Compound & Symmetry & System & lab value & Functional & Remark & Result \\
\hline
Hf2Sn3S10 & P-3m1, no. 164 & neutral S-site vacancy (V_S) (site 4 of 5), calculated in a cell of 45 atoms & - & DD-PBE0+SOC & - & computed maximum bandgap in the neighbourhood of the Fermi energy 1.462 eV; computed HOMO-LUMO gap 1.462 eV \\
HfNb2TiO8 & Cmm2 & - & - & LDA & - & computed bandgap 0.0 eV \\
GaAl3As4 & P3m1, no. 156 & neutral Al-site vacancy (V_Al) (site 1 of 6), calculated in a cell of 64 atoms & undoped Ga0.25Al0.75As (alloy, F-43m): band gap = 2.0 eV (300 K, indirect, Schottky barrier photoresponse) & HSE06 & doubtful: the moment doesn't fit the electron count, so bands are partly filled on this k-mesh & computed maximum bandgap in the neighbourhood of the Fermi energy 0.896 eV; computed HOMO-LUMO gap 0.000 eV; net spin magnetic moment per cell 1.5 Bohr magnetons; max. atomic spin moment ms 0.287 Bohr magnetons \\
Au2AgSn & P4/mmm, no. 123 & - & - & BLYP & - & density of states within about 0.4 eV of the Fermi energy 0.301 states/eV per atom \\
MgB4 & Pnma, no. 62 & Mg-site Be (Be_Mg), site fraction 1/8 & - & optB86b-vdW & doubtful: it includes the strain energy of another functional's geometry & ΔE_sub 1.5 eV \\
LaAgZn2 & Fm-3m & - & - & HSE06 & doubtful: it includes the strain energy of another functional's geometry & E_form -0.3 eV atom⁻¹ \\
Bi2InO4F & C2/m, no. 12 & neutral O-site vacancy (V_O) (4-fold site), 24 atoms per supercell, pure elements as reference & - & HSE06 & - & formation enthalpy 3.7 eV \\
Sr2H3B5O11 & C2 & neutral B interstitial, 42-atom cell, from the pure elements & - & MS0 & doubtful: it includes the strain energy of another functional's geometry & formation enthalpy 1.8 eV \\
Zr3Ga3Al & - & slab cut parallel to the (100) plane, thickness: approx. 10 Å, indexing: ordered cell, substitution: In for outermost Al & - & vdW-DF2 & - & density of states within about 0.2 eV of the Fermi energy 0.489 states/eV per atom \\
BaIrGa6 & P4/mmm, no. 123 & neutral Ga-site vacancy (V_Ga) (next to 5 Ga), 32 atoms per supercell, pure elements as reference & - & PBEsol & - & formation enthalpy 1.3 eV \\
CoAsS & Pmn21 & (010) surface, 18.1 Å film & - & r2SCAN & - & density of states within about 0.2 eV of the Fermi energy 0.137 states/eV per atom \\
Bi2Se3 & R-3c, no. 167 & Bi-site Sn (Sn_Bi), site fraction 1/12 & - & HSE06 & doubtful & net spin magnetic moment per cell 0.500 Bohr magnetons; max. atomic spin moment ms 0.106 Bohr magnetons \\